Computed values

| Formula | System | Functional | Remark | Result |
|---|---|---|---|---|
| the aqueous cleavage of the Si-Si bond of Si(SiH3)2(OH)-SiH3 (a cluster model of silicon) by water | 4 further explicit waters, in pure water, associative path | r2SCAN-D4/SMD//B3LYP-D4 | this method missed its lab check; in ωB97M-V/SMD it lies below a neighboring minimum, so is no barrier from that side | Gibbs free energy of the second transition state (H transfer) relative to the separated reactants at 25 °C 86.2 kJ/mol; Gibbs free energy of the fourth transition state (2 H transfers) relative to the separated reactants at 25 °C 75.1 kJ/mol |
| the aqueous cleavage of the B-O bond of B(OH)F-OSi(OH)3 (a cluster model of borosilicate glass) by HF | 3 further explicit waters, etchant at 1 mol/L, associative path | r2SCAN-D4/SMD//B3LYP-D4 | this method missed its lab check; in ωB97M-V/SMD it lies below a neighboring minimum, so is no barrier from that side | Gibbs free energy of the second transition state (H transfer) relative to the separated reactants at 25 °C -1.5 kJ/mol |
| the aqueous cleavage of the Ga-As bond of Ga(OH)2(H2O)-AsH2 (a cluster model of GaAs) by acid hydrolysis with H3O⁺ | 2 further explicit waters, etchant at 1 mol/L, hydrolysis | LC-ωPBE-D3(BJ)/SMD//B3LYP-D4 | this method missed its lab check; in ωB97M-V/SMD it lies below a neighboring minimum, so is no barrier from that side; includes the metal's uptake of water; the metal may hold too few waters | ΔG‡(TS2) with respect to the separated reactants for Ga–As bond scission at 25 °C -0.7 kJ/mol |
| reaction Si(OSiH3)3-OH + HF + CH3COOH (aq, Si-O cleavage, SiO2 cluster model) | associative mechanism, 3 additional explicit waters, preformed etchant complex at 1 mol/L | r2SCAN-D4/SMD//B3LYP-D4 | this method missed its lab check; in ωB97M-V/SMD it lies below a neighboring minimum, so is no barrier from that side | Gibbs free energy of the second transition state (H transfer) relative to the separated reactants at 25 °C 30.1 kJ/mol |